[DFT (LDA)] ordered Cd0.25Hg0.75S in P-43m: enthalpy of mixing ΔH_mix from the F-43m end members HgS and CdS = 2.770 meV atom⁻¹
[Stillinger-Weber (force field)] ordered Cd0.5Hg0.5S in P-4m2: enthalpy of mixing ΔH_mix from the F-43m end members HgS and CdS = 0.052 meV atom⁻¹